DFT results

We ran r2SCAN, of the electrons alone, at long wavelengths on 2H-CdI2 (P-3m1) and found that its birefringence is 0.180 and its RI is 2.202. Experiment gives CdI2 (phase not stated) a size of the birefringence of 0.2 (single crystal, at 650 nm, approximate, uniaxial negative) and a refractive index of 2.7 (at 600 nm). When Sc3IrC4 (C2/m) is calculated with r²SCAN, the mass density is 6.71 g/cc, the decomposition energy (negative if stable) is -23 meV per atom, the energy of cohesion is 6.83 eV atom⁻¹ and the Fermi-level density of states is 0.17 per eV per atom.